Computed values

| Compound | Case | Functional | Remark | CTL (+1/-1) relative to the o-Hf0.5Zr0.5O2 VBM [eV] |
|---|---|---|---|---|
| H atom in an interstitial position near the boundary between orthorhombic Hf0.5Zr0.5O2(100) and amorphous SiO2 | distance to interface 1 = 1.8 Å, in a-SiO2, CN(O) = 1 at q = +1, CN(Si) = 1 at q = -1 | r²SCAN | one site in one model; the same calculation in HSE06 missed its lab check | 2.84 |